Simulation summary

RbGeSbBr6 (P312, No. 149), +2% uniaxial strain along [0001], other dimensions held by r2SCAN (remark: without LO-TO splitting) => highest optical phonon frequency at Γ 186 cm^-1
W2SO5 (P4mm, No. 99), +1.5% biaxial strain in the (110) plane by HSE06 (remark: without LO-TO splitting) => highest optical phonon frequency at Γ 1077 cm^-1
MgSe2 (R-3m, No. 166), +2.4% biaxial strain in the (0001) plane by PBEsol (remark: without LO-TO splitting) => highest optical phonon frequency at Γ 273 cm^-1
alpha-PbBiVO5, -0.5% uniaxial strain along [001] by PBEsol (remark: without LO-TO splitting) => highest optical phonon frequency at Γ 853 cm^-1
rhenium diboride (R-3m, No. 166) by PET-OMAD-S (machine-learned potential) (remark: without LO-TO splitting) => highest optical phonon frequency at Γ 930 cm^-1
SrGeSO6 (P312, No. 149) by r2SCAN (remark: without LO-TO splitting) => highest optical phonon frequency at Γ 804 cm^-1
Ga2AsPSe6Te2 (P1, No. 1) by PBEsol (remark: without LO-TO splitting) => highest optical phonon frequency at Γ 394 cm^-1
Cd4HgSSe4 (R3m, No. 160), +1.6% biaxial strain in the (0001) plane, other dimensions held by PET-MAD-S 1.6 (machine-learned potential) (remark: without LO-TO splitting) => highest optical phonon frequency at Γ 260 cm^-1
β-zirconium monosilicide (Cmcm, No. 63), +3% biaxial strain in the (010) plane, other dimensions held by HSE06 (remark: without LO-TO splitting) => highest optical phonon frequency at Γ 348 cm^-1
AlB2-type hafnium diboride (P6/mmm, No. 191), +3% uniaxial strain along [11-20], other dimensions held by PBEsol (remark: without LO-TO splitting) => highest optical phonon frequency at Γ 806 cm^-1
Cr2Mn3Al (P4/mmm), +3% biaxial strain in the (001) plane by r2SCAN (remark: without LO-TO splitting) => highest optical phonon frequency at Γ 392 cm^-1
InAlP2 (P-4m2, No. 115) by PBEsol (remark: without LO-TO splitting) => highest optical phonon frequency at Γ 422 cm^-1
Fe2Ni (Cmmm) by MACE-MPA-0 (machine-learned potential) (remark: without LO-TO splitting) => highest optical phonon frequency at Γ 226 cm^-1
strontium metavanadate (C2/m, No. 12), on the lattice of BaV2O6 by PBEsol (remark: without LO-TO splitting) => highest optical phonon frequency at Γ 966 cm^-1
Ni3Ag (Pm-3m, No. 221) by r2SCAN (remark: without LO-TO splitting) => highest optical phonon frequency at Γ 263 cm^-1
AuPdSn (F-43m, No. 216) by LDA (remark: without LO-TO splitting) => highest optical phonon frequency at Γ 172 cm^-1